Ca2PN3 (No. 36) was studied in DFT-HSE06, where its strong-absorption edge at α = 10 × 10⁴ cm⁻¹ equals 4.562 eV, its R at 589 nm equals 12.36 %, its optical constant n at 589 nm equals 2.084, its optical extinction coefficient at a wavelength of 589 nm equals 0.000, its optical constant n at 193 nm equals 2.502 and its optical extinction coefficient at a wavelength of 193 nm equals 0.654.
Within DFT-r2SCAN, CsCN (No. 160) is found to have a strong-absorption edge at α = 10 × 10⁴ cm⁻¹ of 6.291 eV, a R at 589 nm of 6.055 %, an optical constant n at 589 nm of 1.653, an optical extinction coefficient at a wavelength of 589 nm of 0.000, an optical constant n at 193 nm of 2.142 and an optical extinction coefficient at a wavelength of 193 nm of 0.259.
Sr2MnZnO2S2 (No. 156) was studied in N12-SX (remark: doubtful: the result may have an error that comes from the set-up or the analysis), where its strong-absorption edge at α = 10 × 10⁴ cm⁻¹ equals 4.473 eV.
cubic perovskite YAlO3 was studied in GW (G₀W₀@HSE06), where its strong-absorption edge at α = 10 × 10⁴ cm⁻¹ equals 6.965 eV, its R at 589 nm equals 10.23 %, its optical constant n at 589 nm equals 1.940, its optical extinction coefficient at a wavelength of 589 nm equals 0.000, its optical constant n at 193 nm equals 2.382 and its optical extinction coefficient at a wavelength of 193 nm equals 0.007. When YAlO3 (Pnma) is measured, the refractive index is 1.95.
Al2SeSBrCl (No. 6) (2 + 2 superlattice) was studied in rev-vdW-DF2, where its strong-absorption edge at α = 10 × 10⁴ cm⁻¹ equals 4.191 eV, its R at 589 nm equals 15.33 %, its optical constant n at 589 nm equals 2.287, its optical extinction coefficient at a wavelength of 589 nm equals 0.000, its optical constant n at 193 nm equals 2.027 and its optical extinction coefficient at a wavelength of 193 nm equals 1.523.
RbCuC2 (P42/mmc) was studied in MS-PBEl, where its strong-absorption edge at α = 10 × 10⁴ cm⁻¹ equals 2.485 eV, its R at 589 nm equals 15.16 %, its optical constant n at 589 nm equals 2.275, its optical extinction coefficient at a wavelength of 589 nm equals 0.003, its optical constant n at 193 nm equals 1.512 and its optical extinction coefficient at a wavelength of 193 nm equals 0.384.
ordered Zn0.5Cd0.5S0.5Se0.25Te0.25 (No. 81) (2 + 2 superlattice) was studied in DFT-HSE06, where its strong-absorption edge at α = 10 × 10⁴ cm⁻¹ equals 3.536 eV, its R at 589 nm equals 20.25 %, its optical constant n at 589 nm equals 2.636, its optical extinction coefficient at a wavelength of 589 nm equals 0.029, its optical constant n at 193 nm equals 2.576 and its optical extinction coefficient at a wavelength of 193 nm equals 1.810.
cubic KTaO3 was studied in DFT-HSE06 (remark: doubtful: two programs disagree under PBEsol), where its strong-absorption edge at α = 10 × 10⁴ cm⁻¹ equals 4.372 eV, its optical constant n at 193 nm equals 2.165 and its optical extinction coefficient at a wavelength of 193 nm equals 0.963. Experiment gives it a refractive index of 2.24 (cubic perovskite, at 633 nm, 298 K).
delafossite CuScO2 (R-3m) was studied in TASK, where its strong-absorption edge at α = 10 × 10⁴ cm⁻¹ equals 3.208 eV, its R at 589 nm equals 15.71 %, its optical constant n at 589 nm equals 2.313, its optical extinction coefficient at a wavelength of 589 nm equals 0.000, its optical constant n at 193 nm equals 1.979 and its optical extinction coefficient at a wavelength of 193 nm equals 0.257.
Within DFT-PBEsol, ordered YTa0.5Nb0.5O4 (No. 13) (2 + 2 superlattice) (remark: doubtful: the cell's symmetry or starting geometry may have kept it from a lower structure) is found to have a strong-absorption edge at α = 10 × 10⁴ cm⁻¹ of 4.376 eV.
Within HSE12s, Cs2LaScCd2S6 (No. 12) (1 + 1 superlattice) is found to have a strong-absorption edge at α = 10 × 10⁴ cm⁻¹ of 3.987 eV, a R at 589 nm of 14.65 %, an optical constant n at 589 nm of 2.240, an optical extinction coefficient at a wavelength of 589 nm of 0.000, an optical constant n at 193 nm of 2.102 and an optical extinction coefficient at a wavelength of 193 nm of 1.280.
ordered TlAgSe0.5S0.5 (No. 99) (1 + 1 superlattice) was studied in WC, where its strong-absorption edge at α = 10 × 10⁴ cm⁻¹ equals 0.975 eV, its R at 589 nm equals 39.80 %, its optical constant n at 589 nm equals 3.812, its optical extinction coefficient at a wavelength of 589 nm equals 1.474, its optical constant n at 193 nm equals 1.315 and its optical extinction coefficient at a wavelength of 193 nm equals 2.095.
Within TM, MgZnC (P4/nmm) (1 + 1 superlattice) is found to have a strong-absorption edge at α = 10 × 10⁴ cm⁻¹ of 2.366 eV, a R at 589 nm of 32.43 %, an optical constant n at 589 nm of 3.611, an optical extinction coefficient at a wavelength of 589 nm of 0.340, an optical constant n at 193 nm of 2.161 and an optical extinction coefficient at a wavelength of 193 nm of 2.712.
La2Se3 (No. 11) was studied in DFT-r2SCAN, where its strong-absorption edge at α = 10 × 10⁴ cm⁻¹ equals 2.707 eV, its R at 589 nm equals 25.78 %, its optical constant n at 589 nm equals 3.059, its optical extinction coefficient at a wavelength of 589 nm equals 0.107, its optical constant n at 193 nm equals 1.935 and its optical extinction coefficient at a wavelength of 193 nm equals 2.077.
LaGaTeSe (No. 6) (2 + 2 superlattice) was studied in MS-PBEl, where its strong-absorption edge at α = 10 × 10⁴ cm⁻¹ equals 1.819 eV, its R at 589 nm equals 45.55 %, its optical constant n at 589 nm equals 4.815, its optical extinction coefficient at a wavelength of 589 nm equals 1.249, its optical constant n at 193 nm equals 1.111 and its optical extinction coefficient at a wavelength of 193 nm equals 2.312.
Within DFT-r2SCAN, Ga2Te3 (No. 109) is found to have a strong-absorption edge at α = 10 × 10⁴ cm⁻¹ of 2.472 eV, a R at 589 nm of 28.53 %, an optical constant n at 589 nm of 3.279, an optical extinction coefficient at a wavelength of 589 nm of 0.202, an optical constant n at 193 nm of 1.582 and an optical extinction coefficient at a wavelength of 193 nm of 2.184.
ScInN2 (Cmmm) (1 + 1 superlattice) was studied in DFT-r2SCAN, where its strong-absorption edge at α = 10 × 10⁴ cm⁻¹ equals 3.413 eV, its R at 589 nm equals 19.98 %, its optical constant n at 589 nm equals 2.617, its optical extinction coefficient at a wavelength of 589 nm equals 0.000, its optical constant n at 193 nm equals 2.062 and its optical extinction coefficient at a wavelength of 193 nm equals 2.096.
ordered Rb0.5K0.5CuC2 (No. 115) (1 + 1 superlattice) was studied in MS-PBEl, where its strong-absorption edge at α = 10 × 10⁴ cm⁻¹ equals 2.480 eV, its R at 589 nm equals 15.55 %, its optical constant n at 589 nm equals 2.302, its optical extinction coefficient at a wavelength of 589 nm equals 0.003, its optical constant n at 193 nm equals 1.483 and its optical extinction coefficient at a wavelength of 193 nm equals 0.408.
Within DFT (LDA), Mg2ZnAs2 (P3m1) is found to have a strong-absorption edge at α = 10 × 10⁴ cm⁻¹ of 1.667 eV, a R at 589 nm of 44.14 %, an optical constant n at 589 nm of 4.622, an optical extinction coefficient at a wavelength of 589 nm of 1.221, an optical constant n at 193 nm of 0.891 and an optical extinction coefficient at a wavelength of 193 nm of 2.415.
Within DD-r2SCANH, ordered Sc0.25Ga0.25In0.25Al0.25N (No. 6) (1 + 1 superlattice) (remark: doubtful: the cells may differ in a second way, such as a distortion that only some of them made, so their differences needn't come from the stated change) is found to have a strong-absorption edge at α = 10 × 10⁴ cm⁻¹ of 4.372 eV.
ordered Sc0.5Ga0.5N (No. 26) was studied in r2SCANh, where its strong-absorption edge at α = 10 × 10⁴ cm⁻¹ equals 4.636 eV, its R at 589 nm equals 18.66 %, its optical constant n at 589 nm equals 2.521, its optical extinction coefficient at a wavelength of 589 nm equals 0.000, its optical constant n at 193 nm equals 3.238 and its optical extinction coefficient at a wavelength of 193 nm equals 2.179.
Within DD-r2SCANH, ZrCuSiAs-type LaZnAsO (No. 129) is found to have a strong-absorption edge at α = 10 × 10⁴ cm⁻¹ of 3.125 eV, a R at 589 nm of 27.46 %, an optical constant n at 589 nm of 3.202, an optical extinction coefficient at a wavelength of 589 nm of 0.002, an optical constant n at 193 nm of 1.668 and an optical extinction coefficient at a wavelength of 193 nm of 2.113.
Within DFT-r2SCAN, ordered Ag2SiTe0.5S0.5Se2 (No. 26) (2 + 2 superlattice) is found to have a strong-absorption edge at α = 10 × 10⁴ cm⁻¹ of 2.229 eV, a R at 589 nm of 28.97 %, an optical constant n at 589 nm of 3.301, an optical extinction coefficient at a wavelength of 589 nm of 0.297, an optical constant n at 193 nm of 1.971 and an optical extinction coefficient at a wavelength of 193 nm of 1.653.
Rb2CuAuC4 (No. 123) (2 + 2 superlattice) was studied in DFT-PBEsol, where its strong-absorption edge at α = 10 × 10⁴ cm⁻¹ equals 2.117 eV, its optical constant n at 193 nm equals 1.606 and its optical extinction coefficient at a wavelength of 193 nm equals 0.462.